Formula	Space group	Case	Theory	Remark	Bulk resistivity at room temperature [μΩ cm]	experiment
AlB2-type zirconium boride	-	-	DFT (PBEsol)	-	4.8	resistivity = 9.2 μΩ cm (298 K)
VRh2Ir	P4/mmm	-	DFT (PBEsol)	-	10.4	-
Zr3NiAgCuAl3	P-6	-	DFT (PBEsol)	doubtful	101.5	-
BaCaAuGa	R3m	on the lattice of BaCaIrGa	DFT (r2SCAN)	-	127.8	-
LaSc2S3	P-3m1	-	DFT (r2SCAN)	-	28.3	-
Sc2InN	P63/mmc	-	DFT (r2SCAN)	-	21.9	-
Pd5Mg	P-62m	on the lattice of Pd5Zn	DFT (PBEsol)	-	17.6	-
Pt3Cd	Cmmm	-	DFT (r2SCAN)	-	8.2	-
CaZn2Ag2	I4/mmm	-	DFT (r2SCAN)	-	9.8	-
Ag3Cu	P4/mmm	-	DFT (PBEsol)	-	2.2	-
NbPt3	I4/mmm	-	DFT (PBEsol)	-	15.5	-
HfTiPdCu	P4mm	-	DFT (r2SCAN)	-	20.8	-
Hf3ZrB2S2	P3m1	-	DFT (PBEsol)	-	27.2	-
ScRh2Ag	P4/mmm	-	DFT (PBEsol)	-	26.1	-
MoTa2W3	Cmm2	-	DFT (r2SCAN)	-	7.8	-
WMoRhRu	Pmmm	-	DFT (PBEsol)	-	9.3	-
TiMo	Fd-3m	-	DFT (r2SCAN)	-	29.2	-
V3N2	R-3c	on the lattice of Nb3N2	DFT (PBEsol)	doubtful	166.5	-
BaPtGa	P6_3/mmc	-	DFT (PBEsol)	-	32.0	-
ZrTaAl4	F-43m	-	DFT (PBEsol)	-	21.3	-
LaScPS	R3m	-	DFT (r2SCAN)	-	17.7	-
Ti2CuSn	P4/mmm	-	DFT (PBEsol)	-	23.3	-
Pd7Zn	Fm-3m	on the lattice of Au7Zn	DFT (r2SCAN)	-	25.5	-
Ga2TeSe	R-3m	+4.5% shear strain between [11-20] and [1-100]	DFT (PBEsol)	-	20.9	-
AuLi	P2_13	-	DFT (r2SCAN)	-	18.8	-
YCoNiB2	I-4m2	-	DFT (r2SCAN)	-	17.4	-
InSn2Te3	P-3m1	-	DFT (PBEsol)	doubtful	52.2	-
Y4N3	Pm-3m	-	DFT (r2SCAN)	-	38.6	-
RuCo2NiSi8	P4/mmm	+3% biaxial strain in the (001) plane	DFT (PBEsol)	-	39.1	-
MgNi2In	P6_3/mmc	-	DFT (r2SCAN)	-	11.7	-
Ti4AuC2S	P-6m2	-	DFT (r2SCAN)	-	71.4	-
BaAuGaSn2	I4mm	-	DFT (r2SCAN)	-	20.0	-